Simulation summary

Crystal	Space group	Case	Functional	Remark	Result
pristine MgO(100)	-	F atom (bonded to 5 Mg of the surface) of reacted hexafluorobutadiene (split into C4F5 (on Mg and O) and F (on Mg)), coverage 0.71 per nm²	HSE06 ΔSCF on r²SCAN+rVV10 geometries	not checked against measurements; other products may be lower	F 1s chemical shift referenced to F bonded to C in gas-phase C4F6 (F–C 1.31 Å) -4.73 eV
wurtzite GaN	P63mc, hexagonal	nearest-neighbor P_N–V_N pair, net spin 1 μB at charge +2 and 0 μB at charge +1	HISS	one charge is never the lowest (negative U); such values missed their lab check	energy released on relaxing charge state +2 from the equilibrium geometry of charge state +1 to its own 0.83 eV; Huang–Rhys S of the final charge state +2 after a vertical transition at the geometry of charge state +1 33; effective harmonic phonon energy of the q = +2 potential energy curve in the +2/+1 configuration coordinate diagram 22 meV; energy released on relaxing charge state +1 from the equilibrium geometry of charge state +2 to its own 0.95 eV; Huang–Rhys S of the final charge state +1 after a vertical transition at the geometry of charge state +2 33; effective harmonic phonon energy of the q = +1 potential energy curve in the +2/+1 configuration coordinate diagram 25 meV
amorphous HfO2 on amorphous In3GaZn2O8	-	Zn atom (bonded to 3 O at 1.89 to 2.01 Å and 1 N at 1.96 Å; bonded to the added N; 1.4 Å into the amorphous In3GaZn2O8 from the interface) at an O vacancy with added NH (charge 0; 0.1 Å into the amorphous In3GaZn2O8 from the interface) in a stack	HSE06 ΔSCF	atoms' shifts narrowly missed their lab check; one small model of the interface; a lower structure may be missing	Zn 2p CLS vs. mean BE inside defect-free a-In3GaZn2O8 -0.45 eV
Al(CH3)3F* → Al(CH3)3* + F* on Pt(111)	-	-	harmonic transition-state theory on r²SCAN+rVV10//rev-vdW-DF2	the same calculation in rev-vdW-DF2 missed its lab check on barriers; a bond is so stretched that an adsorbate may be little more than its pieces; a lower minimum than the products' lies just after the saddle	log10 k_b (s⁻¹ per site, unit coverages) at 300 °C 12.1
4H-SiC	P63mc	vanadium (V, which isn't a vacancy) on Si's site next to a vacancy of C, 4H polytype, charge +1, spin 1, on the hexagonal site of C and the hexagonal site of Si, about C3v symmetry, nucleus: Si with 4 C at 1.86 to 1.90 Å, 3.09 Å from the atom with the most spin, mean of 6 alike	DFT-HSE06	the isotropic part lacks core polarization	isotropic HFCC of ²⁹Si -12.3 MHz; silicon-29 dipolar hyperfine coupling constant (A∥ − A_iso)/2 -0.65 MHz
metathesis reaction ZrH3F + SiH4 → ZrH4 + SiH3F in the gas phase	-	-	PW6B95-D3(BJ)//ωB97X-D3(BJ)	not checked against measurements	ΔH_rxn at 298 K 127.0 kJ mol⁻¹
clean Co(0001)	-	surface Co atom (bonded to H and 9 Co; level with the adsorbate-free surface's top heavy atom; one of 6 alike) beside the adsorbed product of the step SiH2* → SiH* + H* (earlier: SiH4 dissociates at its bond to H, then the fragment gives H to the face), coverage 1.19 per nm²	RPBE ΔSCF on r²SCAN+rVV10 geometries	its lab check passed, but had no case like this; its calibration, in a metal, may not carry over; the product may have lower forms; about the mean of a spin-split line	BE(Co 2p3/2) relative to the Fermi edge with single-line experimental calibration 778.16 eV
polar orthorhombic (Pca21) HfO2 with Sr on 3.12% of the cation sites, compensating vacancies on 1.56% of the O sites and uncompensated vacancies on 1.56% of the O sites	-	stress-free, one quasi-random Hf31SrO62 cell, single domain, axis 1 the long one and 3 along the polarization as counted from fluorite	DFT-r2SCAN	not checked against measurements	piezoelectric modulus e33 -1.32 C m⁻²; piezoelectric modulus e31 -1.59 C m⁻²; piezoelectric modulus e32 -1.44 C m⁻²; piezoelectric modulus e15 -0.26 C m⁻²; piezoelectric modulus e24 0.58 C m⁻²
reaction Rh(MeCp)(chd)* → Rh(cyclo[CH2CHCHCHCHCH])(MeCp)* + H* on Rh(100)	-	chd: 1,3-cyclohexadiene	optB88-vdW//rev-vdW-DF2	the same calculation in rev-vdW-DF2 missed its lab check; a lower path, on which other bonds change too, may exist	transition-state energy referenced to the vapour-phase reactant -0.83 eV
amorphous In-Ga-Zn-O (In:Ga:Zn = 1:3:6)	-	O atom (bonded to 2 In and 1 Zn; 1.66 Å from the defect) at interstitial H (charge +1; as a hydroxyl; nearest metals Zn at 2.3 Å, Zn at 2.4 Å, Zn at 2.8 Å, Zn at 2.9 Å and In at 2.9 Å)	LAK on r²SCAN geometries	such values missed their lab check; a learned potential made the glass	C_Q(¹⁷O) 2.69 MHz
Si2Cl6* splitting into 2 SiCl3* on Si-terminated NiSi2(111) precovered with 15.6 Ni per nm²	-	1.15 nm² cell	rev-vdW-DF2	this method missed its lab check on clean surfaces' barriers; only an estimate, as no saddle converged; it binds differently on the clean surface; the clean surface's value is doubtful; further bonds break past the saddle	change in transition-state energy from the clean surface, with both energies relative to the gas -1.35 eV
Si0.5Ge0.5(100), with OH on each dimer's Si and H on its Ge, on alternate sides of the row	-	etch step (*GeH)(*Si)2Si(OH) + HCl(g) → (*GeH)(*Si)2SiCl + H2O(g) (HCl replacing OH), at the Si that starts bonded to O at 1.66, Si at 2.35, Si at 2.36 and Ge at 2.47 Å, whose 1.66 Å bond breaks, 1.22 nm² cell	HSE06-D3(BJ)//r²SCAN+rVV10 with a ωB97M-V cluster correction	not checked against measurements; one random arrangement of the alloy	energy of adsorption before reaction (negative = favourable) -0.41 eV; E_rxn (non-interacting products minus non-interacting reactants) -0.26 eV; ΔE (separated reactants → adsorbed products) -0.64 eV; desorption energy of the gas-phase product 0.38 eV